First-principles data

crystal  symmetry  case  measured  functional  remark  bulk resistivity at room temperature [μΩ cm]
Sr2AuGa3  #187  -  -  DFT (r2SCAN)  -  39
Hf2TaNbGe2  #115  -  -  DFT (PBEsol)  -  18
MoAl5  #167  -  -  DFT (PBEsol)  -  20
NbNiSi  P63mc  -  -  DFT (PBEsol)  -  83
WC-type NbN  P-6m2  -2% biaxial strain in the (10-10) plane  unstrained NbN (phase not stated): resistivity 78 μΩ cm  DFT (PBEsol)  doubtful  22
MoTiSiGe3  #5  -  -  DFT (PBEsol)  -  48
BaNiSn2Ge  #107  on the lattice of SrNiSn2Ge  -  DFT (r2SCAN)  -  23
Ti4CdC2P  #187  on the lattice of Ti4InC2P  -  DFT (r2SCAN)  -  29
TaW2Mo  #6  -  -  DFT (PBEsol)  -  4
Mg4CuSi  #97  -  -  DFT (PBEsol)  -  12
ZrNb2WP4  #25  -  -  DFT (PBEsol)  -  48
Au3Ag  #187  -  -  DFT (r2SCAN)  -  3